Computed values

amorphous SiO2 with 4.1 OH/nm², reaction O-H* + Ru(PhEt)(Et-chd) → O-Ru(PhEt)(Et-chd·H)* (Ru(PhEt)(Et-chd) = (1-ethyl-1,4-cyclohexadiene)(ethylbenzene)ruthenium) at a full inhibitor layer of butylphosphonic acid (bound by BuPO3H2 + OH* → PC4H10O3* + H2O; 3.4 per nm²), less one molecule per cell,, 1.45 nm² supercell, gas pressure 10 Pa
functional: transition-state theory on rev-vdW-DF2//r2SCAN+rVV10
remark: not checked against measurements; a spectator ligand has slipped on or left its metal; an unconfirmed saddle; one patch of a glass that a learned potential made; the product can fall back, so it assumes a further step that takes 1 s; the slab has a lower form; with estimated vibrations
common logarithm of the net per-site reaction rate in s⁻¹ at 150 °C, competition from other reactions ignored: -31.3
common logarithm of the net per-site reaction rate in s⁻¹ at 250 °C, competition from other reactions ignored: -28.5
common logarithm of the net per-site reaction rate in s⁻¹ at 350 °C, competition from other reactions ignored: -26.5